Calculated properties

We ran BEEF-vdW on a bismuth-on-germanium substitution in tetragonal Ta4AlGe in I422 (on 1 of 4 sublattice sites) and found that its DOS within ~0.4 eV of EF is 0.636 states/eV per atom.
When AgPSe in Pnma is calculated with DFT-HSE06, the DOS within ~0.4 eV of EF is 0.064 states/eV per atom.